First-principles data

[LDA] Na2SeS [P63mc]: volume = 22 A^3/atom
[PBEsol] MoZnInF6 [P312]: total magnetic moment per atom = 0.3 μB/atom
[PBEsol] SnSiGe2 [Pm]: formation enthalpy = 0.1 eV per atom
[PET-OMat-S (machine-learned potential)] Rh3AsP [I212121], +1.6% biaxial strain in the (100) plane: lowest zone-center optical phonon frequency (negative if imaginary) = -54.85 1/cm
[rVV10] AsMnS4 [C2/m]: volume = 20 A^3/atom
[HSE06] zincblende MgSe [F-43m], +1.2% biaxial strain in the (111) plane: calculated bandgap energy = 3.5 eV [experiment: unstrained MgSe (zinc blende, F-43m): band gap = 4.05 eV (300 K)]
[LDA] ordered CaS0.5Se0.5 [R-3m]: calculated bandgap energy = 2.0 eV
[PET-OMat-S (machine-learned potential)] Ge2Ir3La [P6/mmm]: volume = 18 A^3/atom
[HSE06+BSE] AlPS4 [I222]: ground-state direct-exciton binding energy = 1.038 eV, n at 589 nm including e–h interaction = 2.241
[HSE06] LiMg3O4Rb [Cm], on the lattice of RbLiCd3O4: mean distance to the closest neighbouring atom = 2.152 Å, average distance from the Mg site to its first coordination shell = 2.155 Å
[HSE06+D3(BJ)] WOCl4 [P-1]: calculated bandgap energy = 3.0 eV
[HSE06] BaSrCu2Si2 [P-3m1], on the lattice of BaCaCu2Si2: N(E) within ~0.2 eV of EF = 0.635 states/eV per atom
[SevenNet-l3i5 (machine-learned potential)] Mg3Pd6Ag2Au [C2/m], +0.8% biaxial strain in the (001) plane: volume = 16 A^3/atom
[HSE06] HfO7Si2V [C2], at 1.5 GPa: total magnetic moment per atom = 0.3 μB/atom
[PET-OMat-S (machine-learned potential)] AlCoRu [Cmcm], +1.6% biaxial strain in the (001) plane: ΔE vs. the undeformed cell = 7.088 meV per atom, avg. in-plane stress (+ = tension) = 5.301 GPa
[HSE06] TaTi2 [Cmcm]: formation enthalpy = 0.1 eV per atom
[HSE06] ordered FeNi2Mg0.5Hg0.5N [I4/mmm]: calculated bandgap energy = 0.0 eV
[PBEsol+DMFT] C5NbSi3Ta [P3m1], at 4.5 GPa: highest long-lived on-site d-electron moment in the paramagnetic (PM) phase = 0.098 μB, largest instantaneous d-shell magnetic moment = 1.626 μB, quasiparticle mass enhancement 1/Z = 1.026
[PET-MAD-S 1.6 (machine-learned potential)] BInSb2 [P-4m2]: lowest zone-center optical phonon frequency (negative if imaginary) = 72.51 1/cm
[r2SCAN] Al3NP2 [Imm2]: directional harmonic mean hole mass ⟨1/mh*⟩⁻¹ = 0.496 m0
[PBEsol] TaNbCuAl3 [R3m], +2% uniaxial strain along [1-100], other dimensions held (remark: without LO-TO splitting): highest Γ-point phonon frequency = 526 1/cm
[HSE06] Pd3Sc2Zr [P4/mmm]: N(E) within ~0.2 eV of EF = 0.669 states/eV per atom
[PBEsol] BaO [F-43m]: formation enthalpy = -2.6 eV per atom [experiment: BaO (cubic, Fm-3m): formation enthalpy = -548.1 kJ/mol (298 K)]
[PET-OMAD-S (machine-learned potential)] KCu4S3 [P4/mmm]: c44 = 15.42 GPa, Poisson's ratio (Hill) = 0.344, isotropic aggregate VP = 3.897 km s⁻¹, shear sound speed (polycrystalline) = 1.899 km s⁻¹, Debye temperature ΘD from the average sound velocity = 248.2 K